Relaxed structures from a DFT study of these cases:
- an S vacancy with added F near the interface of amorphous Al2O3 on monolayer MoS2
- an S vacancy near the interface of amorphous Al2O3 on monolayer MoS2

They can include metastable forms and reference structures, such as a clean host or a free molecule. Learned potentials proposed many of the starting structures, and made any amorphous part.

A periodic cell (Al60FH8Mo16O94S31, net moment 1 μB), relaxed in r2SCAN+rVV10:
210
Lattice="12.6898 0 0 0 10.9897 0 0 0 19.6064" pbc="T T T"
S 0.372 7.18 1.433
S 3.606 1.679 1.542
S 6.764 1.69 1.548
S 9.934 1.672 1.546
S 1.986 4.363 1.494
S 5.195 4.448 1.541
S 8.344 4.42 1.543
S 11.522 4.406 1.522
S 3.595 7.153 1.511
S 6.756 7.151 1.532
S 9.908 7.177 1.518
S 2.064 9.91 1.537
S 5.17 9.923 1.531
S 8.344 9.922 1.534
S 11.494 9.918 1.54
S 0.403 1.665 1.605
Mo 1.944 6.224 2.934
Mo 11.518 6.264 3.045
Mo 0.425 8.986 3.048
Mo 11.515 0.744 3.111
Mo 2.025 0.751 3.101
Mo 5.184 0.763 3.103
Mo 8.344 0.76 3.1
Mo 0.421 3.512 3.11
Mo 3.598 3.526 3.09
Mo 6.76 3.522 3.115
Mo 9.939 3.513 3.095
Mo 5.176 6.272 3.089
Mo 8.35 6.254 3.095
Mo 3.631 8.97 3.079
Mo 6.76 8.998 3.086
Mo 9.928 8.999 3.096
F 3.834 7.299 4.401
S 3.6 1.686 4.645
S 2.026 4.504 4.617
S 11.527 4.463 4.622
S 0.471 7.154 4.583
S 6.756 7.171 4.649
S 9.955 7.167 4.638
S 2.019 9.85 4.595
S 5.176 9.908 4.649
S 11.542 9.89 4.643
S 0.429 1.671 4.667
S 6.763 1.682 4.667
S 9.936 1.68 4.652
S 8.36 4.427 4.666
S 5.155 4.459 4.66
S 8.344 9.912 4.657
H 1.956 10.634 6.579
H 8.342 6.968 6.767
H 9.055 2.021 7.08
H 3.214 2.332 7.306
O 11.377 3.521 7.327
O 2.243 2.639 7.351
O 2.286 10.908 7.449
O 10.547 9.155 7.65
O 11.652 6.593 7.686
O 8.521 6.893 7.716
O 12.349 0.647 7.826
O 4.718 2.041 7.775
O 9.457 1.655 7.874
O 0.756 8.904 7.851
O 6.645 4.56 8.007
O 3.856 4.79 8.106
Al 12.003 4.903 8.111
O 1.073 5.347 8.054
Al 1.343 1.314 8.221
Al 11.258 2.039 8.177
Al 10.231 7.561 8.185
Al 11.998 9.879 8.212
Al 0.776 7.151 8.29
O 2.734 7.576 8.305
Al 5.25 3.608 8.402
O 4.551 9.893 8.435
Al 2.198 4.061 8.469
Al 2.528 9.38 8.463
Al 7.126 6.076 8.61
O 5.62 7.137 8.587
Al 5.158 0.614 8.693
Al 3.961 6.418 8.764
O 6.829 1.079 9.124
O 0.494 2.765 9.203
Al 8.545 1.408 9.399
Al 5.534 8.73 9.375
O 2.365 1.108 9.661
O 11.574 4.847 9.849
O 10.88 1.937 9.941
O 10.109 7.238 9.895
O 0.25 7.321 9.999
O 12.021 9.906 10
O 9.368 0.047 10.166
O 5.257 3.394 10.198
O 2.624 3.765 10.158
O 6.9 9.35 10.245
O 2.172 9.654 10.232
O 7.606 6.195 10.313
O 4.862 0.549 10.506
O 3.705 6.166 10.524
Al 1.614 2.385 10.648
O 8.022 2.579 10.64
Al 11.781 3.296 10.675
Al 11.537 6.421 10.749
Al 11.226 0.292 10.812
Al 6.204 1.929 10.865
O 4.663 8.569 10.899
Al 0.586 8.86 10.902
Al 3.131 0.148 10.953
Al 3.994 4.455 11.111
Al 8.241 10.11 11.091
Al 8.939 7.156 11.315
O 0.17 0.912 11.392
Al 3.43 7.56 11.641
O 0.493 3.247 11.837
Al 6.842 5.618 11.787
Al 5.638 9.953 11.756
O 9.175 8.843 11.851
O 7.064 0.184 12.001
O 10.561 3.549 12.03
O 2.617 1.674 12.144
Al 8.846 3.134 12.066
O 10.246 6.244 12.101
O 1.771 7.943 12.141
O 12.578 5.713 12.249
O 5.322 4.973 12.292
O 12.061 8.431 12.314
O 3.916 10.352 12.429
O 10.646 10.844 12.503
O 5.874 2.289 12.632
O 2.878 4.391 12.642
O 7.714 4.326 12.687
O 7.745 6.807 12.74
Al 0.762 1.544 12.915
Al 10.56 9.126 13.027
Al 1.009 4.44 13.093
Al 10.953 4.956 13.094
Al 0.471 7.182 13.133
O 8.83 1.816 13.208
O 6.217 9.031 13.198
O 4.02 7.136 13.324
Al 7.091 1.257 13.626
Al 3.217 2.713 13.62
Al 10.328 1.064 13.714
Al 6.093 3.828 13.695
O 1.424 0.04 13.804
Al 3.161 10.829 13.884
Al 3.394 5.602 14.022
O 12.012 1.559 14.09
O 1.486 2.865 14.139
Al 8.118 5.745 14.108
O 1.565 5.888 14.149
Al 4.924 8.397 14.178
O 12.19 4.359 14.309
O 9.649 4.82 14.315
O 4.344 3.895 14.491
O 9.48 8.663 14.474
O 3.755 1.301 14.667
O 12.106 7.166 14.668
O 6.886 2.629 14.829
O 6.566 5.266 14.812
Al 7.503 9.15 14.766
O 6.963 10.915 14.812
O 3.667 9.496 14.943
O 11.727 9.764 14.92
Al 0.267 10.969 15.11
O 9.791 0.446 15.225
Al 12.607 2.846 15.39
O 6.042 8.25 15.512
Al 0.074 5.657 15.665
O 8.476 6.589 15.723
O 3.658 5.883 15.82
Al 10.143 7.144 15.766
Al 9.927 4.362 16.04
Al 12.554 8.391 15.994
Al 10.05 9.813 16.032
O 10.82 2.834 16.232
O 1.155 9.652 16.239
O 0.519 1.309 16.267
Al 4.436 4.346 16.259
Al 4.101 1.448 16.418
O 11.026 5.688 16.404
O 8.266 9.634 16.44
O 0.694 4.131 16.483
Al 2.897 9.536 16.525
Al 7.041 2.767 16.596
Al 7.112 5.526 16.6
O 0.985 7.02 16.622
Al 7.088 0.033 16.655
Al 9.869 1.414 16.69
O 3.372 3.023 16.826
O 8.355 4.147 16.786
O 10.913 8.363 16.78
O 5.755 1.329 16.894
O 5.925 4.103 17.059
Al 2.656 6.628 17.121
O 3.033 0.209 17.214
O 8.18 1.454 17.153
Al 5.592 8.09 17.205
O 3.658 8.153 17.339
O 10.598 0.017 17.487
Al 1.983 3.827 17.627
Al 1.375 0.78 17.688
O 6.345 6.662 17.692
O 5.968 9.801 17.704
H 11.355 10.884 18.087
O 2.642 5.297 18.211
H 5.441 10.248 18.376
O 1.535 2.359 18.559
O 0.384 10.834 18.746
H 0.515 9.9 18.911
H 1.041 2.363 19.401

A periodic cell (Al60FH8Mo16O94S31, charge +1), relaxed in HSE06+D3(BJ):
210
Lattice="12.6898 0 0 0 10.9897 0 0 0 19.6064" pbc="T T T"
S 5.237 4.374 1.546
S 0.465 7.077 1.525
S 3.64 7.099 1.52
S 6.802 7.076 1.546
S 2.085 9.866 1.543
S 5.198 9.867 1.544
S 0.44 1.635 1.625
S 3.635 1.634 1.558
S 6.802 1.619 1.564
S 9.974 1.608 1.571
S 2.018 4.374 1.569
S 8.392 4.351 1.569
S 11.567 4.351 1.568
S 9.967 7.103 1.558
S 8.383 9.849 1.557
S 11.542 9.85 1.562
Mo 2.056 0.706 3.097
Mo 5.213 0.703 3.1
Mo 8.38 0.691 3.102
Mo 11.557 0.685 3.112
Mo 6.799 3.447 3.111
Mo 9.98 3.444 3.11
Mo 0.459 3.467 3.142
Mo 3.632 3.476 3.093
Mo 2.054 6.201 3.059
Mo 5.212 6.189 3.068
Mo 8.387 6.183 3.103
Mo 11.568 6.193 3.087
Mo 0.472 8.923 3.058
Mo 3.642 8.922 3.06
Mo 6.784 8.925 3.081
Mo 9.971 8.932 3.103
F 3.634 7.108 4.289
S 3.634 1.633 4.627
S 6.796 1.61 4.645
S 9.971 1.603 4.64
S 2.066 4.417 4.64
S 5.206 4.391 4.634
S 11.554 4.389 4.641
S 0.49 7.109 4.608
S 6.772 7.101 4.622
S 9.982 7.104 4.632
S 2.058 9.816 4.576
S 5.196 9.835 4.619
S 8.371 9.84 4.635
S 11.582 9.829 4.628
S 0.462 1.609 4.652
S 8.392 4.354 4.652
H 1.867 10.59 6.612
H 8.331 6.982 6.782
H 9.14 2.325 7.228
H 3.237 2.344 7.318
O 2.265 2.641 7.335
O 11.371 3.547 7.336
O 2.272 10.896 7.428
O 10.561 9.155 7.64
O 11.651 6.6 7.683
O 8.513 6.904 7.724
O 12.358 0.657 7.828
O 4.725 2.055 7.768
O 0.752 8.91 7.848
O 9.485 1.744 7.907
O 6.623 4.585 8.002
O 3.838 4.798 8.115
Al 12.006 4.919 8.127
O 1.072 5.357 8.053
Al 1.36 1.318 8.206
Al 11.324 2.083 8.233
Al 10.236 7.57 8.192
Al 11.998 9.889 8.22
Al 0.775 7.161 8.3
O 2.727 7.588 8.303
Al 5.238 3.622 8.411
O 4.541 9.915 8.429
Al 2.179 4.052 8.478
Al 2.522 9.388 8.475
Al 7.108 6.093 8.62
O 5.601 7.153 8.588
Al 5.153 0.635 8.704
Al 3.943 6.424 8.776
O 6.821 1.107 9.129
O 0.503 2.772 9.149
Al 8.536 1.438 9.399
Al 5.511 8.748 9.375
O 2.366 1.116 9.648
O 11.568 4.868 9.855
O 10.098 7.245 9.893
O 10.925 1.959 9.988
O 0.236 7.336 9.995
O 12.023 9.924 10
O 9.366 0.079 10.15
O 5.24 3.4 10.195
O 2.601 3.759 10.162
O 6.875 9.381 10.233
O 2.161 9.668 10.231
O 7.59 6.214 10.316
O 4.854 0.559 10.506
O 3.682 6.175 10.526
Al 1.579 2.372 10.64
O 8.02 2.608 10.635
Al 11.741 3.349 10.726
Al 11.251 0.314 10.816
Al 11.525 6.449 10.755
Al 3.121 0.162 10.949
Al 6.205 1.944 10.861
O 4.644 8.582 10.893
Al 0.582 8.87 10.899
Al 3.974 4.46 11.104
Al 8.227 10.139 11.063
Al 8.924 7.175 11.312
O 0.21 0.917 11.382
Al 3.415 7.573 11.636
Al 5.627 9.982 11.734
O 0.473 3.258 11.826
Al 6.827 5.641 11.788
O 9.155 8.868 11.823
O 7.057 0.211 11.978
O 10.529 3.596 12.042
O 2.608 1.687 12.141
Al 8.825 3.156 12.07
O 10.24 6.286 12.104
O 1.755 7.954 12.127
O 12.56 5.722 12.238
O 5.309 4.988 12.275
O 12.049 8.439 12.295
O 3.904 10.368 12.418
O 10.655 10.856 12.486
O 5.881 2.309 12.616
O 2.861 4.403 12.634
O 7.7 4.351 12.684
O 7.733 6.827 12.734
Al 0.766 1.556 12.914
Al 10.542 9.133 12.99
Al 0.992 4.453 13.083
Al 10.939 4.998 13.096
Al 0.457 7.19 13.114
O 8.83 1.829 13.194
O 6.205 9.061 13.174
O 4.002 7.156 13.316
Al 7.088 1.281 13.602
Al 3.197 2.737 13.603
Al 10.326 1.073 13.693
Al 6.084 3.844 13.673
O 1.416 0.061 13.808
Al 3.15 10.864 13.865
Al 3.375 5.619 14.003
O 12.004 1.573 14.072
O 1.468 2.885 14.123
Al 8.101 5.764 14.099
O 1.548 5.905 14.124
Al 4.903 8.435 14.143
O 12.175 4.379 14.294
O 9.637 4.858 14.306
O 9.474 8.683 14.443
O 4.336 3.91 14.461
O 3.743 1.332 14.646
O 12.088 7.181 14.643
Al 7.481 9.178 14.73
O 6.879 2.649 14.806
O 6.55 5.281 14.801
O 6.954 10.94 14.778
O 3.647 9.525 14.919
O 11.726 9.783 14.909
Al 0.25 0.006 15.1
O 9.789 0.459 15.199
Al 12.587 2.868 15.368
O 6.024 8.274 15.471
Al 0.058 5.678 15.64
O 8.464 6.609 15.704
Al 10.132 7.159 15.732
O 3.63 5.876 15.806
Al 9.916 4.388 16.02
Al 12.535 8.412 15.962
Al 10.035 9.823 15.991
O 10.8 2.855 16.206
Al 4.45 4.359 16.213
O 0.499 1.335 16.255
O 1.13 9.681 16.255
Al 4.094 1.475 16.39
O 11.015 5.71 16.386
O 8.251 9.657 16.398
O 0.68 4.151 16.456
Al 2.877 9.559 16.495
Al 7.079 0.058 16.611
Al 7.035 2.791 16.565
Al 7.103 5.548 16.579
O 0.97 7.045 16.586
Al 9.854 1.433 16.653
O 10.896 8.38 16.75
O 3.376 3.055 16.807
O 8.346 4.171 16.769
O 5.745 1.347 16.868
O 5.921 4.121 17.043
O 8.168 1.476 17.119
Al 2.634 6.642 17.093
O 3.027 0.235 17.184
Al 5.578 8.112 17.158
O 3.639 8.17 17.303
O 10.574 0.043 17.469
Al 1.979 3.859 17.584
Al 1.372 0.806 17.66
O 6.329 6.69 17.661
O 5.964 9.818 17.67
H 11.324 10.936 18.07
O 2.58 5.333 18.211
H 5.387 10.29 18.273
O 1.543 2.391 18.54
H 0.464 9.919 18.744
O 0.436 10.872 18.782
H 1.006 2.409 19.343

A periodic cell (Al60FH8Mo16O94S31, net moment 1 μB), relaxed in HSE06+D3(BJ):
210
Lattice="12.6898 0 0 0 10.9897 0 0 0 19.6064" pbc="T T T"
S 2.044 9.961 1.525
S 5.308 9.97 1.512
S 0.451 1.719 1.64
S 3.667 1.71 1.564
S 6.856 1.709 1.578
S 10.008 1.691 1.602
S 8.428 4.439 1.606
S 11.594 4.44 1.604
S 2.051 4.452 1.604
S 5.268 4.455 1.584
S 0.506 7.147 1.587
S 6.823 7.144 1.607
S 3.674 7.183 1.583
S 9.999 7.179 1.611
S 8.428 9.92 1.595
S 11.563 9.918 1.61
Mo 3.683 9.09 2.972
Mo 2.074 0.786 3.095
Mo 5.262 0.785 3.092
Mo 8.416 0.77 3.128
Mo 11.585 0.763 3.144
Mo 3.664 3.534 3.113
Mo 6.838 3.52 3.138
Mo 10.012 3.526 3.145
Mo 5.229 6.246 3.136
Mo 2.099 6.257 3.126
Mo 11.603 6.269 3.136
Mo 0.491 8.995 3.107
Mo 6.831 9.004 3.118
Mo 0.485 3.537 3.165
Mo 8.416 6.259 3.152
Mo 10.001 9.011 3.15
F 3.662 6.888 4.434
S 3.668 1.684 4.625
S 2.118 9.888 4.574
S 5.214 9.91 4.612
S 0.499 1.677 4.671
S 6.825 1.679 4.664
S 10.001 1.684 4.667
S 2.093 4.45 4.673
S 5.241 4.427 4.668
S 8.422 4.426 4.689
S 11.59 4.462 4.674
S 0.529 7.185 4.659
S 6.797 7.186 4.67
S 10.013 7.181 4.679
S 8.404 9.926 4.673
S 11.611 9.914 4.67
H 1.992 10.638 6.574
H 8.31 6.983 6.782
H 9.036 2.033 7.096
H 3.203 2.32 7.33
O 11.362 3.509 7.34
O 2.236 2.623 7.364
O 2.257 10.892 7.466
O 11.641 6.568 7.694
O 8.501 6.887 7.722
O 10.545 9.13 7.661
O 12.33 0.638 7.837
O 4.706 2.038 7.784
O 9.437 1.652 7.877
O 0.737 8.884 7.863
O 6.614 4.564 8.014
O 3.833 4.783 8.118
Al 11.996 4.881 8.127
O 1.06 5.332 8.062
Al 1.323 1.305 8.229
Al 11.238 2.029 8.182
Al 10.224 7.54 8.19
Al 11.986 9.866 8.222
Al 0.755 7.133 8.3
O 2.712 7.567 8.315
Al 5.229 3.604 8.412
O 4.536 9.894 8.429
Al 2.18 4.044 8.482
Al 2.493 9.366 8.472
Al 7.101 6.075 8.615
O 5.594 7.134 8.591
Al 5.141 0.611 8.699
Al 3.937 6.41 8.773
O 6.809 1.079 9.132
O 0.486 2.763 9.201
Al 8.527 1.401 9.403
Al 5.501 8.729 9.372
O 2.338 1.098 9.668
O 10.864 1.927 9.938
O 11.56 4.827 9.855
O 10.091 7.211 9.893
O 0.222 7.306 10.001
O 12.013 9.905 10.006
O 9.347 0.039 10.159
O 5.239 3.386 10.2
O 2.612 3.749 10.164
O 6.863 9.354 10.239
O 2.144 9.647 10.235
O 7.583 6.193 10.313
O 4.841 0.539 10.505
O 3.683 6.158 10.527
O 8.011 2.578 10.631
Al 1.594 2.375 10.653
Al 11.769 3.276 10.679
Al 11.515 6.401 10.748
Al 11.213 0.289 10.807
Al 3.11 0.138 10.947
Al 6.196 1.923 10.856
O 4.629 8.568 10.889
Al 0.564 8.841 10.9
Al 3.979 4.447 11.108
Al 8.214 10.101 11.077
Al 8.924 7.143 11.312
O 0.142 0.939 11.382
Al 3.403 7.556 11.633
Al 5.615 9.961 11.731
O 0.482 3.251 11.832
Al 6.826 5.614 11.783
O 9.153 8.835 11.828
O 7.046 0.185 11.98
O 10.545 3.538 12.019
O 2.596 1.668 12.143
Al 8.832 3.128 12.056
O 10.229 6.234 12.096
O 1.744 7.93 12.127
O 12.553 5.702 12.24
O 5.306 4.97 12.281
O 12.04 8.421 12.305
O 3.893 10.348 12.417
O 10.632 10.834 12.485
O 5.87 2.284 12.613
O 2.86 4.385 12.636
O 7.699 4.32 12.668
O 7.732 6.796 12.731
Al 0.74 1.55 12.909
Al 10.538 9.118 13.005
Al 0.989 4.438 13.087
Al 10.938 4.943 13.078
Al 0.444 7.169 13.117
O 8.82 1.806 13.186
O 6.199 9.034 13.165
O 3.994 7.141 13.312
Al 7.082 1.256 13.598
Al 3.187 2.716 13.609
Al 10.315 1.054 13.692
Al 6.078 3.818 13.672
O 1.399 0.045 13.781
Al 3.133 10.844 13.86
Al 3.373 5.601 13.999
O 11.99 1.559 14.071
O 1.461 2.866 14.126
Al 8.107 5.724 14.086
O 1.543 5.888 14.123
Al 4.898 8.419 14.14
O 12.171 4.354 14.293
O 9.633 4.799 14.29
O 9.457 8.659 14.442
O 4.331 3.886 14.463
O 3.727 1.308 14.648
O 12.075 7.157 14.646
Al 7.479 9.154 14.728
O 6.874 2.622 14.8
O 6.553 5.252 14.787
O 6.942 10.913 14.774
O 3.653 9.516 14.916
O 11.703 9.762 14.899
Al 0.252 10.955 15.092
O 9.769 0.438 15.193
Al 12.579 2.84 15.37
O 6.019 8.254 15.466
Al 0.046 5.651 15.643
O 8.47 6.568 15.688
Al 10.131 7.133 15.724
O 3.628 5.86 15.795
Al 9.906 4.354 16.012
Al 12.528 8.386 15.97
Al 10.025 9.802 15.994
O 0.495 1.305 16.243
O 10.793 2.824 16.211
Al 4.429 4.337 16.22
O 1.142 9.633 16.174
Al 4.079 1.446 16.394
O 11.003 5.678 16.377
O 8.239 9.632 16.394
O 0.67 4.124 16.457
Al 2.871 9.539 16.489
Al 7.065 0.03 16.61
Al 7.024 2.76 16.561
Al 7.097 5.515 16.565
O 0.956 7.011 16.589
Al 9.846 1.399 16.657
O 10.884 8.352 16.742
O 3.36 3.026 16.801
O 8.336 4.138 16.759
O 5.734 1.322 16.858
O 5.911 4.093 17.028
O 8.156 1.446 17.116
Al 2.626 6.623 17.084
O 3 0.213 17.185
Al 5.568 8.082 17.152
O 3.631 8.146 17.289
O 10.561 0.001 17.457
Al 1.971 3.839 17.588
O 6.321 6.658 17.638
Al 1.357 0.809 17.665
O 5.948 9.786 17.66
H 11.335 10.859 18.03
O 2.6 5.307 18.188
H 5.484 10.204 18.389
O 1.54 2.383 18.544
O 0.319 10.858 18.656
H 0.6 10.139 19.216
H 1.024 2.386 19.365

A periodic cell (Al60FH8Mo16O94S31, charge -1), relaxed in HSE06+D3(BJ):
210
Lattice="12.6898 0 0 0 10.9897 0 0 0 19.6064" pbc="T T T"
S 2.11 10.019 1.533
S 5.421 10.035 1.512
S 3.755 1.762 1.579
S 6.951 1.77 1.598
S 10.098 1.755 1.627
S 2.144 4.507 1.642
S 5.35 4.513 1.63
S 8.513 4.503 1.643
S 11.683 4.504 1.637
S 0.609 7.198 1.638
S 3.76 7.223 1.62
S 8.527 9.976 1.615
S 11.647 9.966 1.639
S 0.538 1.768 1.661
S 6.892 7.191 1.659
S 10.083 7.227 1.655
Mo 3.781 9.149 2.93
Mo 2.162 0.833 3.109
Mo 5.355 0.837 3.101
Mo 8.51 0.824 3.147
Mo 3.752 3.568 3.143
Mo 0.581 9.059 3.134
Mo 6.922 9.078 3.13
Mo 11.672 0.814 3.165
Mo 0.569 3.582 3.189
Mo 6.932 3.568 3.17
Mo 10.1 3.587 3.177
Mo 2.209 6.3 3.188
Mo 5.285 6.292 3.2
Mo 8.495 6.312 3.196
Mo 11.697 6.324 3.178
Mo 10.088 9.067 3.181
S 3.758 1.714 4.641
F 3.74 6.759 4.589
S 2.246 9.918 4.58
S 5.281 9.946 4.612
S 0.587 1.714 4.691
S 6.915 1.718 4.687
S 10.095 1.739 4.686
S 2.172 4.469 4.703
S 5.332 4.451 4.703
S 8.508 4.478 4.726
S 11.684 4.515 4.704
S 10.098 7.238 4.715
S 0.627 7.253 4.701
S 6.871 7.265 4.707
S 8.488 9.986 4.694
S 11.701 9.97 4.696
H 2.041 10.69 6.573
H 8.275 7.032 6.784
H 8.824 1.6 6.944
H 3.172 2.285 7.34
O 11.35 3.467 7.31
O 2.214 2.607 7.387
O 2.192 10.898 7.506
O 11.626 6.497 7.729
O 8.487 6.892 7.716
O 10.525 9.094 7.706
O 12.259 0.626 7.827
O 9.307 1.538 7.768
O 4.696 2.046 7.803
O 0.693 8.857 7.892
Al 11.068 1.962 8.034
O 6.632 4.564 8.019
O 3.865 4.809 8.066
O 1.052 5.308 8.062
Al 11.996 4.793 8.166
Al 10.214 7.489 8.191
Al 11.958 9.855 8.237
Al 1.24 1.321 8.254
Al 0.706 7.097 8.296
O 2.69 7.565 8.32
Al 5.246 3.611 8.399
Al 2.237 4.077 8.412
O 4.533 9.91 8.413
Al 2.43 9.354 8.468
Al 7.097 6.082 8.606
O 5.592 7.146 8.579
Al 5.153 0.612 8.689
Al 3.941 6.427 8.748
O 6.812 1.086 9.148
O 0.459 2.746 9.241
Al 8.558 1.416 9.407
Al 5.476 8.738 9.355
O 2.248 1.097 9.705
O 10.653 1.914 9.78
O 11.552 4.704 9.887
O 10.084 7.144 9.892
O 0.182 7.265 10.007
O 12.001 9.931 10.034
O 2.669 3.8 10.098
O 5.257 3.413 10.196
O 6.825 9.347 10.247
O 2.1 9.644 10.237
O 9.285 10.974 10.161
O 7.563 6.192 10.311
O 4.812 0.556 10.489
O 3.701 6.17 10.51
Al 1.661 2.49 10.625
O 7.999 2.57 10.642
Al 11.787 3.05 10.661
Al 11.496 6.288 10.727
Al 11.045 0.257 10.774
Al 6.193 1.928 10.842
Al 3.086 0.137 10.926
O 4.585 8.588 10.867
Al 0.52 8.803 10.896
Al 4.006 4.472 11.1
Al 8.169 10.062 11.104
Al 8.924 7.103 11.306
O 12.464 1.189 11.374
Al 3.38 7.559 11.614
Al 5.578 9.962 11.72
O 0.542 3.305 11.814
Al 6.821 5.605 11.782
O 9.14 8.794 11.82
O 7.013 0.171 11.987
O 10.561 3.429 12.034
O 2.541 1.675 12.111
Al 8.826 3.111 12.063
O 10.198 6.143 12.075
O 1.718 7.909 12.112
O 5.3 4.98 12.295
O 12.53 5.696 12.251
O 12.022 8.428 12.325
O 3.859 10.361 12.399
O 10.542 10.808 12.491
O 5.84 2.281 12.602
O 2.865 4.384 12.615
O 7.686 4.304 12.662
O 7.73 6.778 12.734
Al 0.661 1.615 12.857
Al 10.513 9.107 13.022
Al 0.986 4.456 13.09
Al 10.931 4.871 13.06
Al 0.416 7.163 13.115
O 6.17 9.024 13.146
O 8.775 1.792 13.193
O 3.975 7.144 13.291
Al 7.046 1.244 13.594
Al 3.156 2.712 13.598
O 1.325 0.055 13.673
Al 10.28 1.054 13.684
Al 6.054 3.807 13.672
Al 3.065 10.836 13.83
Al 3.373 5.598 13.983
O 11.955 1.558 14.077
O 1.437 2.869 14.118
Al 8.104 5.69 14.076
O 1.54 5.889 14.115
Al 4.871 8.421 14.128
O 12.161 4.345 14.298
O 9.62 4.744 14.28
O 9.421 8.641 14.443
O 4.305 3.875 14.463
O 3.673 1.292 14.624
O 12.055 7.147 14.648
Al 7.456 9.144 14.726
O 6.839 2.607 14.795
O 6.542 5.237 14.775
O 6.911 10.899 14.77
O 3.617 9.516 14.883
O 11.659 9.759 14.873
Al 0.216 10.956 15.032
O 9.742 0.439 15.193
Al 12.558 2.829 15.375
O 5.988 8.259 15.457
Al 0.018 5.641 15.651
O 8.463 6.534 15.678
Al 10.112 7.125 15.724
O 3.625 5.868 15.77
Al 9.88 4.339 16.013
Al 12.509 8.383 15.955
Al 10 9.801 15.99
O 1.131 9.616 16.069
O 0.485 1.282 16.214
O 10.773 2.814 16.225
Al 4.384 4.331 16.23
Al 4.047 1.427 16.372
O 10.978 5.666 16.373
O 8.215 9.623 16.388
O 0.644 4.112 16.464
Al 2.843 9.53 16.463
Al 7.033 0.015 16.61
Al 6.988 2.742 16.556
Al 7.07 5.493 16.552
O 0.934 7.001 16.587
Al 9.818 1.39 16.664
O 10.867 8.349 16.73
O 5.702 1.308 16.836
O 3.325 3.002 16.781
O 8.306 4.116 16.751
O 5.878 4.079 17.014
O 8.124 1.43 17.113
Al 2.611 6.615 17.063
Al 5.541 8.073 17.145
O 2.97 0.197 17.156
O 3.606 8.14 17.26
O 10.539 10.977 17.449
Al 1.947 3.814 17.591
O 6.296 6.645 17.61
Al 1.332 0.794 17.651
O 5.922 9.769 17.662
H 11.308 10.827 18.027
O 2.623 5.279 18.138
O 1.508 2.359 18.534
H 5.57 10.132 18.48
O 0.321 10.751 18.564
H 1.063 2.348 19.401
H 0.59 10.307 19.368
